First-principles data

* Eu2CrH6 (Fm-3m): r2SCAN meta-GGA local magnetic moment on Eu 6.71 μ_B, local magnetic moment on Cr -1.50 μ_B
* tetragonal ZrTi2In4 (I4/mmm): r2SCAN meta-GGA local magnetic moment on Zr -0.17 μ_B, local magnetic moment on Ti 0.71 μ_B